- trigonal Ag1 H6 Rb2 Rh1 (space group P-3m1): HISS mean atomic volume 16.7 Å³ per atom